Calculated properties

SrCdMn2O6 in C2221 / r2SCAN+U / formation energy -2.1 eV atom⁻¹
MgPb5 in I4/mcm / r²SCAN / calculated density 9.55 g/cc / decomposition energy (negative if stable) 60 meV per atom / atomisation energy per atom 2.62 eV atom⁻¹ / density of states at the Fermi energy 0.43 per eV per atom
Rb2UO4 (rubidium monouranate) in I4/mmm / HSE / calculated Eg (direct) 3.96 eV
LuAcCl6 in C2 / r2SCAN+rVV10 / V/N 32 Å³ per atom